DFT results

Formula & Space group & Case & Method & Remark & Result \\
\hline
amorphous TiO$_2$ film surface with an areal OH density of 4.1/nm² & - & reaction C6H6N* + H2 → aniline + H* at a full inhibitor layer of aniline (bound by aniline + OH* → C6H6N* + H2O; 2.7 per nm²), A = 1.46 nm² per cell & r2SCAN+rVV10 & this method missed its lab check on layers' densities and losses; one patch of a glass that a learned potential made & activation energy from the adsorbed state 1.13 eV; E$_{TS}$ relative to the separated reactants 0.98 eV; reaction energy before product desorption, relative to the separated reactants 0.25 eV; reaction energy from the separated reactants to the separated products 1.46 eV; gaseous product desorption energy 1.21 eV \\
α-quartz SiO2 & P3221 & Pd on Si's site, net spin 1 μB at charge -1 and 0 μB at charge -2, in a metastable form at charge -1 & r2SCAN & a lower state was found; such barriers missed their lab check, and real ones can be far lower & classical electron trapping barrier from configuration-coordinate potential energy curves, defect charge -1 before capture 0.42 eV; ΔE$_b$ for e⁻ capture (Marcus), initial charge state -1 0.32 eV; Marcus activation energy for hole capture by the defect in charge state -2 2.19 eV \\
clean Ru(0001) surface & - & C atom (in CO; bonded to O, and to Ru of the surface; one of 2 alike) of the adsorbed product of the step W(CO)5* → W(CO)4* + CO* (earlier: W(CO)6 dissociates at its bond to CO), adsorbed at an areal density of 0.99/nm² & r2SCAN on r2SCAN+rVV10 geometries & the product may have lower forms & atoms-in-molecules (AIM) charge on C in the ground state 0.91 e; Q$_{Bader}$ of C (final state, incl. core-hole charge) 0.26 e; extra electrons in the adsorbate's Bader volumes with the core hole relative to the ground state (overestimate of charge transfer) 1.11; initial-state ΔBE(C 1s) range across like atoms (max − min) 0.09 eV \\
the gas-phase protolysis HfI4 + HCl → HfClI3 + HI & - & - & ωB97M-V//ωB97X-D3(BJ) & - & Eckart κ(T) for the highest transition state at T = 100 °C 1.2; Eckart κ(T) for the highest transition state at T = 200 °C 1.1; Eckart κ(T) for the highest transition state at T = 300 °C 1.1; Eckart κ(T) for the highest transition state at T = 400 °C 1 \\
a-InGaZnO (In:Ga:Zn = 2:1:2) with one O atom replaced by F & - & mean over sites, E$_F$ = E$_c$, versus ½F$_2$ and ½O$_2$ & DD-PBE0 & a learned potential made the glass; not checked against measurements; some sites trap no further electrons; some of its traps are shallow in r2SCAN, and may ionise in a larger cell & defect formation energy, q = -1 0.48 eV \\
the gas-phase reaction In(NEtMe)3 → In(NEtMe)2 + NEtMe & - & - & ωB97M-V//PBE0-D3(BJ) & not checked against measurements & BDE at 298 K 234.5 kJ mol⁻¹; free energy change ΔG for the reaction at 298 K, 1 bar 174 kJ mol⁻¹; free energy change ΔG for the reaction at 500 K, 1 bar 131 kJ mol⁻¹; free energy change ΔG for the reaction at 700 K, 1 bar 90 kJ mol⁻¹ \\
interstitial B at the coincidence interface of Al-terminated θ-CuAl2(001) with O-terminated α-quartz SiO2(0001) & - & energetically preferred interstitial site, solute coverage of one atom per 1.08 nm², surface unit cells matched 3:5, relative rotation 15°, 3.5% and -0.4% strain on SiO$_2$ & r2SCAN & not checked against measurements; an idealized interface, with no sites tried inside the SiO2; the partner has distorted & energy of the segregated solute minus that of the solute at an interstitial site in bulk CuAl$_2$ -0.84 eV \\
SiOCN glass (H atomic fraction 11%, model stoichiometry Si$_{40}$O$_{40}$N$_{18}$C$_{10}$H$_{14}$) & - & reaction Si-N + HF → Si-F + H-N of one molecule with one Si-N bond, one bond picked for low TS energy, r = 1.73 Å, attacked Si coordination: 3 O + 1 N, leaving N coordination: 1 H + 2 Si (116°, 116° to the bond) & PBE0-D3(BJ) on r2SCAN+rVV10 geometries & the same calculation in r2SCAN+rVV10 missed its lab check on reaction energies; the glass is a bond-switching model & E(product) − E(empty glass) − E(free molecule) -0.45 eV \\
Pd & Fm-3m, no. 225 & $\mathrm{Cl_{i}}$ migration, rate-limiting transition state for 3D diffusion, Cl adjacent to 7 Pd & r2SCAN & run without spin, though r2SCAN would give the crystal moments & d$_{min}$(Cl-Pd) 2.14 Å; distance from Cl to the nearest ideal Pd lattice site 1.60 Å; Cl jump distance 1.68 Å \\
SiGe:Sb (F-43m, N_Sb = 2.2×10²⁰ cm⁻³, 0.926% of Si sites) & - & ordered alloy, neutral dopants in a periodic supercell, undoped r2SCAN lattice parameters, without SOC & r2SCAN & the same calculation in HSE06 missed its lab check & theoretical band gap change of the undoped host at the same electron concentration in a jellium background -0.002 eV; electron optical effective mass (undoped host, same electron concentration, jellium background) 0.315 mₑ; unscreened free-carrier plasma energy of the undoped crystal with as many electrons and a uniform neutralising background 0.974 eV \\
aqueous-phase hydrolysis of the B-O linkage by water in the B(OH)$_2$-OB(OH)$_2$ cluster representing B$_2$O$_3$ & - & 3 additional explicit water molecules, pure water, associative mechanism & ωB97M-V/SMD//B3LYP-D4 & this method missed its lab check; the change with temperature is unreliable & Δ‡G at 80 °C (greatest increase from the reactants or any preceding local minimum) 57.9 kJ mol⁻¹; log10 of the reaction rate per bond in 1/s from the Eyring equation for pure water at 80 °C 4.3; Δ‡G at 160 °C (greatest increase from the reactants or any preceding local minimum) 71.9 kJ mol⁻¹; log10 of the reaction rate per bond in 1/s from the Eyring equation for pure water at 160 °C 4.3 \\
third transition state in the aqueous oxidation of the Ge-H bond of GeF3-H by peracetic acid & - & 3 further explicit waters, etchant at 1 mol/L, multistep oxidation; at this point: Ge-O forms, H-O forms, Ge-H breaks, O-O breaks and 2 H transfers & ωB97M-V/SMD//B3LYP-D4 & probably too high, as this functional overestimates saddles with a long O-O bond & Wiberg bond index (WBI) for the Ge-H bond to the departing group 0.52; IAO atomic charge at the Ge centre 1.66 e; partial charge on the leaving hydrogen from intrinsic atomic orbital analysis -0.04 e; Wiberg bond index of the forming Ge–O bond 0.05 \\
InP:Te (F-43m, N_Te = 3.1×10²⁰ cm⁻³, 1.56% of P sites) & - & neutral dopants in a periodic supercell, lattice constants fixed at the undoped r2SCAN+rVV10 values, without SOC & LAK on r2SCAN geometries & not checked against measurements; the sampled k-points may miss some valleys & Fermi level position above the CBM (pristine host, same electron density, compensating jellium) 0.728 eV \\
Ni(111) + 14.4 Cl/nm² (adsorbed on the bare surface) & - & removal of one surface atom as NiCl2(g), surface area of 0.62 nm² per cell & rev-vdW-DF2//r2SCAN+rVV10 & not checked against measurements; a rebuilt layer, which a real surface needn't reach; an upper bound; its electronic state is in doubt & removal energy at the easiest site found, with any ligands taken from the surface 1.69 eV \\
p(2×2) asymmetric-dimer reconstruction of clean Si(100) & - & surface Si atom (bonded to 3 Si, and to B of the adsorbate; 0.2 Å below the adsorbate-free surface's top heavy atom) beside reacted BMe3 (split into C2H6B (on Si) and CH3 (on Si)), adsorbed at an areal density of 0.85/nm² & r2SCAN on r2SCAN+rVV10 geometries & other products may be lower & atoms-in-molecules (AIM) charge on Si in the ground state 0.64 e; Q$_{Bader}$ of Si (final state, incl. core-hole charge) -1.31 e \\
amorphous InGaZnO4 & - & O atom (bonded to 2 In and 1 Zn; to 3 In and 1 Zn without the defect; 2.26 Å from the defect) at interstitial H (charge -1; as a hydroxyl; nearest metals Ga at 2.7 Å, In at 2.8 Å, In at 2.8 Å, Zn at 2.9 Å and In at 2.9 Å) & r2SCAN & such values missed their lab check; a learned potential made the glass; it may ionize in a larger cell; metals trap two of the electrons, and in HSE06 such forms are almost never as stable as charge +1 & ¹⁷O quadrupole coupling constant (C_Q) 4.47 MHz; EFG tensor asymmetry 0.27 \\